Ti5Se4 (I4/m, No. 87), substitutional lithium impurity at the titanium site (12-fold site), 1 out of 15 by PBEsol => density of states within about 0.4 eV of the Fermi level 0.710 states/eV per atom
LiCa2NSe (P4/mmm, No. 123) by HSE06 => computed widest gap near the Fermi level 1.847 eV, computed gap between filled and empty levels 1.847 eV
KCl2(010) surface (C2/m, No. 12), 8.7 Å thick by HSE06 => electron affinity 3.2 eV
Hf5Te4 (I4/m, No. 87), substitutional barium impurity at the hafnium site (12-fold site), 1 out of 15 by PET-OMat-S (machine-learned potential) => substitution energy 2.9 eV
Mg4Ga2N (I41/amd, No. 141) by HSE06 => density of states within about 0.4 eV of the Fermi level 0.123 states/eV per atom
TiAl3-type Pd3In, substitutional calcium impurity at the palladium site (site 2 of 2), 1 out of 24 by PBEsol => density of states within about 0.4 eV of the Fermi level 0.446 states/eV per atom
WTi2O6, (10-10)-oriented film, approximately 13 Å thick, indexed in the ordered unit cell, with Mo on the outermost Ti sites by PBEsol => net moment 0.0 μB/atom
Co3Zn(110) surface (P4/mmm, No. 123), 5.3 Å thick by PBEsol+DMFT => largest lasting moment of a d shell in the paramagnet 1.540 μB, largest instantaneous moment of a d shell 1.853 μB, mass enhancement of the quasiparticles 4.313
LiPbBr3 (P21/m, No. 11), substitutional copper impurity at the lead site, 1 out of 6 by DD-r2SCANH => computed gap between filled and empty levels 3.329 eV, net spin moment of the cell 1 μB, largest spin moment on one atom 0.657 μB
La3Bi2Te(010) surface (Immm, No. 71), 9.8 Å thick by r2SCAN+D3(BJ)-ATM+SOC => work function 3.0 eV
Sr2Pd2Zn3 (C2/m, No. 12) by r2SCAN+D3(BJ) => density of states within about 0.4 eV of the Fermi level 0.407 states/eV per atom
ferroelectric LiNbO3 (R3c), Zn substituting for Li, 1 in 8 by r2SCAN0 => computed gap between filled and empty levels 0.000 eV